[PBEsol ΔSCF on r²SCAN+rVV10 geometries] hydroxylated monoclinic HfO2(-111) surface (2.3 terminal OH/nm², 2.3 bridging OH/nm²), surface Hf atom (bonded to 7 O; 1.6 Å below the adsorbate-free surface's top heavy atom) beside reacted SiMe3Cl (split into C3H9Si (on O) and Cl (on Hf)), at a coverage of 0.76/nm² (remark: its lab check passed, but had no case like this; its calibration, in a metal, may not carry over; other products may be lower; less sure for a transition metal in a compound): Hf 4f7/2 core-level binding energy (CLBE, from the surface's pre-adsorption vacuum level, aligned to one measured peak) = 21.17 eV